Calculated properties

Crystal & Symmetry & Functional & Remark & ΔH$_{mix}$ relative to MgGeP$_2$ (I$\bar{4}$2d) and MgGeAs$_2$ (I$\bar{4}$2d) [meV/atom] \\
\hline
Mg$_2$Ge$_2$AsP$_3$ & C2, #5 & HSE & doubtful: it includes the strain energy of another functional's geometry & 2.621 \\